Simulation summary

Calculations on Zr2Te3Cl4 in Cm, No. 8 (species: H2O) with r2SCAN+D4 yield an energy given off on taking up H2O of 1.65 eV per molecule and a mass that the first step takes up as H2O of 2.0 %.
With DFT (r2SCAN), we obtain for K5IO6 in Cm, No. 8 (species: H2O) an energy given off on taking up H2O of 1.02 eV per molecule and a mass that the first step takes up as H2O of 4.3 %.
Calculations on RbYO2 in R-3m, No. 166 (species: H2O) with r2SCAN+rVV10 yield an energy given off on taking up H2O of 1.68 eV per molecule and a mass that the first step takes up as H2O of 4.4 %.
With r2SCAN+rVV10, we obtain for Li3Co3Te2O12 in P-1, No. 2 (species: H2O) an energy given off on taking up H2O of 0.88 eV per molecule and a mass that the first step takes up as H2O of 2.8 %.
With DFT (r2SCAN), we obtain for Tl3Co4F13 in I4/mmm, No. 139 (species: H2O) an energy given off on taking up H2O of 0.70 eV per molecule and a mass that the first step takes up as H2O of 8.2 %.
With r2SCAN+rVV10, we obtain for Rb4CuO2I2 in Fmmm, No. 69 (species: H2O) an energy given off on taking up H2O of 2.24 eV per molecule and a mass that the first step takes up as H2O of 1.2 %.
With DFT (r2SCAN), we obtain for Rb5TlO4 in P-1 (species: H2O) an energy given off on taking up H2O of 2.41 eV per molecule and a mass that the first step takes up as H2O of 2.6 %.
With DFT (r2SCAN), we obtain for U5Si3O in P63/mcm, No. 193 (species: H2O) an energy given off on taking up H2O of 4.64 eV per molecule and a mass that the first step takes up as H2O of 1.4 %.
Calculations on KNiBr3 in P63/mmc, No. 194 (species: H2O) with r2SCAN+rVV10 yield an energy given off on taking up H2O of 0.76 eV per molecule and a mass that the first step takes up as H2O of 32.0 %.
With r2SCAN+rVV10, we obtain for GeC4F4 in P21212, No. 18 (species: H2O) an energy given off on taking up H2O of 1.03 eV per molecule and a mass that the first step takes up as H2O of 30.5 %.